Simulation summary

We ran LAK on r²SCAN geometries on an In atom (bonded to 5 O; 3.37 Å from the defect) at an O vacancy (charge +2; the missing O was bonded to 3 In and 1 Zn; nearest metals In at 2.4 Å, In at 2.6 Å, Zn at 2.8 Å, In at 3.2 Å and Zn at 3.3 Å) in amorphous InGaZnO₄ with a low mass density of 5.24 g cm⁻³ (remark: such values missed their lab check, which had only other elements; a learned potential made the glass; includes a lasting rearrangement of the glass) and found that its quadrupole coupling C_Q of ¹¹⁵In is 106 MHz.